| Formula | System | Method | Remark | Result |
|---|---|---|---|---|
| Co(CO)3(NO) adsorbed on silanol-terminated α-cristobalite SiO2(101), 4.9 single (non-geminal) silanols per nm² | non-dissociative adsorption, θ = 0.61 nm⁻² | rev-vdW-DF2//r2SCAN+rVV10 | the same calculation in r2SCAN+rVV10 missed its lab check | E_ads (negative for stable adsorption) -0.40 eV |
| O3 on aminated monoclinic-phase HfO2(001), 3.8 μ₂-NH2 and 3.8 μ₂-OH per nm² | non-dissociative adsorption, θ = 0.95 nm⁻² | r2SCAN+rVV10 | not checked against measurements; the surface is metastable, as it has a lower form; at best metastable, as a reacted form is lower in r2SCAN+rVV10; a bond of the surface opens | E_ads (negative for stable adsorption) -1.24 eV |
| Ti(NMe2)4 adsorbed on bare Si(100), with buckled dimers (p(2×2)) | coverage 0.85 per nm², intact | ωB97M-V//r2SCAN+rVV10 | the same calculation in r2SCAN+rVV10 missed its lab check; partly dissociated, with a bond stretched by over 18% | E_ads (negative for stable adsorption) -3.73 eV |
| HfBr4 on p(2×1)-O/Mo(110), 0.5 ML O in threefold hollows | non-dissociative adsorption, θ = 0.89 nm⁻² | r2SCAN+rVV10 | not checked against measurements; partly dissociated, with a bond stretched by over 18% | E_ads (negative for stable adsorption) -3.19 eV |
| cymene adsorbed on Ru(10-11) | cymene: p-cymene | r2SCAN+rVV10//rev-vdW-DF2 | the same calculation in rev-vdW-DF2 missed its lab check | adsorption energy (negative values indicate binding) -3.46 eV; formation energy with CH4(g) and H2(g) as reference states 6.39 eV |
| CCl4 adsorbate on a hydroxylated α-Al2O3(0001) surface with a bridging OH coverage of 15.3 per nm² | non-dissociative adsorption, θ = 0.73 nm⁻² | HSE06-D3//r2SCAN+rVV10 | not checked against measurements | E_ads (negative for stable adsorption) -0.49 eV |
| AsH3 on bare NiSi(010), Miller indices referred to the Pnma cell with b as the short axis | non-dissociative adsorption, θ = 0.89 nm⁻² | vdW-DF2 | not checked against measurements; the thin slab distorts; the surface is metastable, as it has a lower form; at best metastable, as a reacted form is lower in r2SCAN+rVV10 | E_ads (negative for stable adsorption) -0.36 eV |
| adsorbed ClF3 on a fluorinated wz-ZnO (10-10) surface carrying 11.9 F atoms per nm² | non-dissociative adsorption, θ = 0.75 nm⁻² | ωB97M-V//r2SCAN+rVV10 | not checked against measurements; the surface is metastable, as it has a lower form; at best metastable, as a reacted form is lower in r2SCAN+rVV10 | E_ads (negative for stable adsorption) -0.67 eV |
| Si2Cl6 adsorbed on the O-precovered (9.7 nm⁻²), Si-terminated (112) surface of tetragonal MoSi2 | in-plane cell area 1.24 nm² | optB88-vdW//rev-vdW-DF2 | the same calculation in rev-vdW-DF2 missed its lab check on clean surfaces; the surface itself rearranges; the layer rearranges into a lower form than its reference; the search may have missed a lower arrangement of the layer; may include a further rebuilding of the surface | adsorption energy (negative values indicate binding) -0.89 eV; adsorption energy relative to that on the clean surface (positive = destabilized) -0.16 eV |